Simulation summary

WC run on HgCd4Se5 (space group No. 119) (remark: doubtful: it includes the strain energy of another functional's geometry) finished: formation energy per atom = -0.5 eV atom⁻¹
PBEsol run on SnSeTe, two-dimensional structure finished: formation energy per atom = 0.0 eV atom⁻¹
r2SCAN run on CdVTi (space group No. 107) (remark: doubtful: it includes the strain energy of another functional's geometry) finished: formation energy per atom = 0.1 eV atom⁻¹
r2SCAN run on MgSr3O4 (space group No. 123) finished: formation energy per atom = -2.8 eV atom⁻¹
r2SCAN run on Mo4ZrHf (space group No. 216) (remark: doubtful: it includes the strain energy of another functional's geometry) finished: formation energy per atom = -0.1 eV atom⁻¹
SevenNet-0 (machine-learned potential) run on Al5Ga3N8 (space group No. 156), ordering with P3m1 symmetry, 25% of pairs unlike finished: formation energy per atom = -1.1 eV atom⁻¹
PBEsol run on HfSn2SiO8 (space group C2/m) (remark: doubtful: it includes the strain energy of another functional's geometry) finished: formation energy per atom = -2.4 eV atom⁻¹
LDA run on Fe2HfBaSi2 (space group No. 99) finished: formation energy per atom = -0.5 eV atom⁻¹
PET-OMat-S (machine-learned potential) run on Nb2Zr4C3N3 (space group No. 164) finished: formation energy per atom = -1.2 eV atom⁻¹
rVV10 run on PtSn3S8 (space group No. 164) finished: formation energy per atom = -0.5 eV atom⁻¹
LDA run on Ru2Zr2AsP (space group No. 174) finished: formation energy per atom = -1.0 eV atom⁻¹
r2SCAN+rVV10 run on GeIn2STe3 (space group No. 160) (remark: doubtful: it includes the strain energy of another functional's geometry) finished: formation energy per atom = -0.3 eV atom⁻¹
PBE run on NbTi2HfN4 (space group No. 10) finished: formation energy per atom = -1.6 eV atom⁻¹
LDA run on Zn3HgMgS5 (space group No. 160) finished: formation energy per atom = -0.9 eV atom⁻¹
PBE run on HfGeO4 (space group P-4m2) finished: formation energy per atom = -2.3 eV atom⁻¹
PBE run on Pt6CoHf (space group No. 123) (remark: doubtful: it includes the strain energy of another functional's geometry) finished: formation energy per atom = -0.5 eV atom⁻¹
LDA run on kagome LuMn6Sn6 (space group P6/mmm) (remark: doubtful: it includes the strain energy of another functional's geometry) finished: formation energy per atom = -0.1 eV atom⁻¹
PET-OMat-S (machine-learned potential) run on Sn3Ga (space group No. 225) finished: formation energy per atom = 0.1 eV atom⁻¹
PBE run on Si2GeSn (space group No. 160) finished: formation energy per atom = 0.1 eV atom⁻¹
revPBE run on AlGa5N6 (space group No. 8) finished: formation energy per atom = -0.7 eV atom⁻¹
PBEsol run on In2Al4NAs5 (space group P3m1) finished: formation energy per atom = -0.3 eV atom⁻¹
PBE+D3 run on AlB3N4 (space group No. 25) (remark: doubtful: it includes the strain energy of another functional's geometry) finished: formation energy per atom = -0.8 eV atom⁻¹
r2SCAN run on SiSn (space group P3m1) finished: formation energy per atom = 0.2 eV atom⁻¹
optB88-vdW run on ZnBeSe2 (space group No. 156) finished: formation energy per atom = -0.7 eV atom⁻¹
rev-vdW-DF2 run on Bi2MnTe4 (space group No. 166) finished: formation energy per atom = -0.2 eV atom⁻¹
vdW-DF-C09 run on HfWN (space group Cm) finished: formation energy per atom = -1.1 eV atom⁻¹
r2SCAN run on AlScY2N4 (space group No. 160) finished: formation energy per atom = -1.7 eV atom⁻¹
PBEsol run on ZrCaSb2Si2 (space group No. 44) (remark: doubtful: it includes the strain energy of another functional's geometry) finished: formation energy per atom = -0.2 eV atom⁻¹
PET-OMat-S (machine-learned potential) run on MoV4NbC6 (space group No. 187) finished: formation energy per atom = -0.2 eV atom⁻¹
MACE-MPA-0 (machine-learned potential) run on TiTa2Si6 (space group No. 21) finished: formation energy per atom = -0.5 eV atom⁻¹
PBE+D3(BJ) run on ReWS2Te2 (space group No. 187) finished: formation energy per atom = -0.2 eV atom⁻¹
LDA run on TiSnS2Se2, sheet finished: formation energy per atom = -0.7 eV atom⁻¹